Calculated properties

Crystal, Case, Functional, Remark, Adsorption energy before reaction (negative if bound) [eV]
"fluorinated bixbyite In2O3(111), F areal density 3.4 × 10¹⁴ cm⁻²", "ligand transfer F* + SnCl4 → Cl* + SnFCl3, which hands Cl to a top In atom (originally bonded to 3 O and 3 F), 1.78 nm² supercell", r2SCAN+rVV10, not checked against measurements; the reagent may bind far more strongly at the surface's O, -2.06